Within r²SCAN, the (111) cubic Hf2MoIr surface (Fm-3m) is found to have a work function of 4.10 eV. Within r²SCAN, monoclinic BaSb3 (C2/m) is found to have a volume of 35.8 Å³/atom.